We ran r²SCAN with HSE06 band edges on H replacing O in MgO (remark: a further charge may be stable; this method missed its lab check) and found that its highest thermodynamically stable charge state is 1 e and its minimum stable charge state is 0.00 e.
We ran hybrid DFT (HSE06) on vanadium replacing In in bixbyite In2O3 (Ia-3, #206) (substitutional on Wyckoff letter d (multiplicity 24), surrounded by 6 oxygen atoms averaging 2.19 Å away) (remark: a further charge may be stable; this method missed its lab check) and found that its highest thermodynamically stable charge state is 2 e and its minimum stable charge state is 0.00 e.
When Br replacing O in cassiterite (SnO2) is calculated with DD-RSH-CAM (remark: a further charge may be stable; this method missed its lab check), the highest thermodynamically stable charge state is 1 e and the minimum stable charge state is 0.00 e.
We ran hybrid DFT (HSE06) on interstitial Ni in zinc-blende GaSb (F-43m) (remark: a lower state may be missing; a further charge may be stable; this method missed its lab check) and found that its highest thermodynamically stable charge state is 1 e and its minimum stable charge state is 0.00 e.
When Mo replacing B in h-BN is calculated with DD-RSH-CAM, the highest thermodynamically stable charge state is 2 e and the minimum stable charge state is -2 e.
We ran hybrid DFT (HSE06) on Zr replacing W in 2H-WSe2 (remark: a lower state may be missing) and found that its highest thermodynamically stable charge state is 0.00 e.
We ran r²SCAN with HSE06 band edges on Sn replacing Pb in orthorhombic PbZrO3 (at the 4g position with 4 O nearest neighbors at 2.50 Å on average) and found that its highest thermodynamically stable charge state is 2 e.
We ran hybrid DFT (HSE06) on Mg replacing Mo in 2H-MoSe2 (P63/mmc, #194) and found that its highest thermodynamically stable charge state is 0.00 e and its minimum stable charge state is -2 e.